Simulation summary

[DFT (r2SCAN)] La2MgZn6 in P-3m1, trigonal: shear modulus μ = 12.7 GPa, modulus of elasticity in tension = 35.6 GPa, Poisson's ratio ν = 0.40, ρ = 6.23 g/cm^3, bulk modulus B = 59.1 GPa, universal anisotropic index = 16
[DFT (r2SCAN)] Ca2Pd4ZnSi3 in P-4m2, tetragonal: bulk modulus K = 111 GPa
[DFT (r2SCAN)] CoNiZn6 in I4/mmm, tetragonal: Ni quadrupolar coupling magnitude = 6.76 MHz, highest Ni NQR frequency = 3.39 MHz
[r2SCAN+rVV10] LiCuGa2Te4 in I-4, tetragonal: linear pressure coefficient of Eg = 51.7 meV/GPa, calculated ∂Eg/∂(ln V) = -2.26 eV, calculated derivative of the smallest direct gap with respect to ln V = -4.40 eV, bulk modulus B = 43.6 GPa